We ran r²SCAN+rVV10 on tetragonal HgCdTe2 (001) [zincblende (100)] covered by tetragonal TiAl3 (101) (remark: this method failed a lab check: work of separation) and found that its W_sep is 1.44 J m-2.